First-principles data

1. Fe–Rh pair (neutral atoms, isolated), state: lowest found, energy reference: free atoms: scalar-relativistic LDA (remark: not checked against measurements) interatomic potential energy U(r) at r = 1.2 Å 33.15 eV, interatomic potential energy U(r) at r = 1.3 Å 17.61 eV, interatomic potential energy U(r) at r = 1.4 Å 8.506 eV, interatomic potential energy U(r) at r = 1.5 Å 2.890 eV, interatomic potential energy U(r) at r = 1.6 Å -0.645 eV, interatomic potential energy U(r) at r = 1.8 Å -4.200 eV
2. ZnO (P63mc) with Zr on 6.25% of the Zn sites (2.6×10²¹ cm⁻³), periodic array of neutral dopants, at the undoped r2SCAN lattice, no spin-orbit coupling: LAK on r2SCAN geometries (remark: not checked against measurements) mean energy of the second-lowest Zr d level in the conduction band (above the valence band edge) 4.70 eV, bottom of the second-lowest Zr d level in the conduction band (above the valence band edge) 4.10 eV, top of the second-lowest Zr d level in the conduction band (above the valence band edge) 7.20 eV, filling of the second-lowest Zr d level in the conduction band 0.0 %, share on Zr of the second-lowest Zr d level in the conduction band 57 %